Q: What does r²SCAN+rVV10 on rev-vdW-DF2 geometries give for an ordered monolayer of the alcohol C18H38O (R-OH → RO* + ½ H2, R = octadecyl) on bare (100)-oriented copper surface (3.94 molecules per square nanometre, with 1 in the computational cell) (remark: this kind of calculation missed its lab check; such changes were mostly too negative)?
A: The change in work function on coating is -0.68 eV.

Q: What does binary-encounter-Bethe (BEB) theory on Hartree-Fock orbitals with an ωB97M-V threshold give for gaseous Ge(O)Me2 (name: dimethyloxogermanium) (remark: this method missed its lab check)?
A: The peak total electron-impact ionization cross section is 10.4 Å².